Calculated properties

We ran DFT-PBEsol on Au1 Li2 Zr1 (space group Pmm2) and found that its isotropic Poisson ratio (VRH) is 0.292, its v_L (polycrystal) is 3.099 km s⁻¹, its polycrystalline shear wave velocity is 1.679 km s⁻¹ and its Debye temperature from elastic wave velocities is 213.8 K.
We ran DFT-PBEsol on Ca1 F6 In1 (space group Fm-3m) and found that its isotropic Poisson ratio (VRH) is 0.381.